First-principles data

[r²SCAN] KRbPdO2 (C2/m, no. 12): lattice constant a = 9.353 Å, lattice constant b = 6.128 Å, lattice constant c = 6.324 Å, density = 5.120 g/cm³, mean distance to the nearest neighbour = 2.363 Å, β of the conventional cell = 109.7 °
[r²SCAN] Rb2N3I (P4/mbm, no. 127): lattice constant a = 6.290 Å, lattice constant c = 8.061 Å, density = 3.539 g/cm³, mean distance to the nearest neighbour = 2.257 Å, mean distance from Rb to its 4 nearest neighbours = 3.108 Å